DFT results

compound & symmetry & functional & remark & formation energy referenced to the Cm phases of Cu₂Ga₂SeTe₃ and Cu₂Al₂SeTe₃ [meV per atom] \\
\hline
ordered CuAl₀.₇₅Ga₀.₂₅Se₀.₅Te₁.₅ & P1 & HSE06 & doubtful: it includes the strain energy of another functional's geometry & -0.848 \\
Cu4AlGa3Se2Te6 & P1 & PBEsol+D3(BJ) & doubtful: it includes the strain energy of another functional's geometry & 0.764 \\